First-principles data

formula & symmetry & system & functional & remark & result \\
\hline
ReAlSi & I4mm & hydrogen in an interstitial position (H$_\text{i}$) & GGA-PBEsol & may include the filling of a band & E$_{b}$ of one added H atom -1.21 eV \\
zinc-blende HgTe & - & hydrogen in an interstitial position (H$_\text{i}$) & r²SCAN+rVV10 & - & E$_{b}$ of one added H atom -1.16 eV; volume change on inserting one H atom -1.5 Å³; change in total magnetization of the cell upon insertion of one H atom 0.00 μB \\
CoNiBeB & F$\bar{4}$3m & hydrogen in an interstitial position (H$_\text{i}$) & r2SCAN meta-GGA & - & E$_{b}$ of one added H atom -1.41 eV; volume change on inserting one H atom 3.9 Å³; change in total magnetization of the cell upon insertion of one H atom 0.12 μB \\
rock-salt NbC & Fm-3m & interstitial H & r2SCAN meta-GGA & sensitive to the k-mesh & E$_{b}$ of one added H atom -1.69 eV \\
CoNiBeSi & P2$_{1}$ & hydrogen in an interstitial position (H$_\text{i}$) & r2SCAN meta-GGA & - & E$_{b}$ of one added H atom -0.34 eV; volume change on inserting one H atom 2.6 Å³; change in total magnetization of the cell upon insertion of one H atom -0.34 μB \\
FeCo$_{7}$Si$_{16}$ & Fm$\bar{3}$m & hydrogen in an interstitial position (H$_\text{i}$) & r2SCAN meta-GGA & - & E$_{b}$ of one added H atom -0.51 eV; volume change on inserting one H atom 2.0 Å³; change in total magnetization of the cell upon insertion of one H atom 0.00 μB \\
Ba$_{2}$In$_{2}$Bi$_{3}$ & C2/m & hydrogen in an interstitial position (H$_\text{i}$) & r²SCAN+rVV10 & in a cell of 14 atoms & E$_{b}$ of one added H atom -0.24 eV; volume change on inserting one H atom -10.6 Å³ \\
Nb$_{5}$MoSb$_{4}$Te$_{10}$ & Fmm2 & hydrogen in an interstitial position (H$_\text{i}$) & r²SCAN+rVV10 & - & E$_{b}$ of one added H atom -0.81 eV; volume change on inserting one H atom 2.9 Å³; change in total magnetization of the cell upon insertion of one H atom -0.99 μB \\
Ca6Cu23 & Fm-3m & interstitial H & r2SCAN meta-GGA & in a cell of 29 atoms & E$_{b}$ of one added H atom 1.07 eV; volume change on inserting one H atom -5.3 Å³ \\
Mn$_{6}$Co$_{13}$ & R$\bar{3}$ & hydrogen in an interstitial position (H$_\text{i}$) & r2SCAN meta-GGA & - & E$_{b}$ of one added H atom -0.32 eV; volume change on inserting one H atom 3.4 Å³ \\
Zr8C7 & Fm-3m & interstitial H & r2SCAN meta-GGA & - & E$_{b}$ of one added H atom 0.98 eV; volume change on inserting one H atom -0.6 Å³; change in total magnetization of the cell upon insertion of one H atom 0.00 μB \\
tetragonal WSi2 & I4/mmm & interstitial H & r2SCAN meta-GGA & - & E$_{b}$ of one added H atom -1.52 eV; volume change on inserting one H atom 3.0 Å³ \\